* CaY2Cu9 (R-3m, No. 166): r²SCAN ⟨V_Bader⟩(Ca) 13.1 Å3, ⟨V_Bader⟩(Y) 15.7 Å3, ⟨V_Bader⟩(Cu) 15.9 Å3
* MgTe (R-3m): r2SCAN + spin-orbit coupling magnitude of the valence-band spin splitting 0.00 meV, valence-band spin-splitting coefficient α 0.00 eV Å, spin splitting ΔCB 0.00 meV, SOC-induced spin-splitting parameter α (conduction band) 0.00 eV Å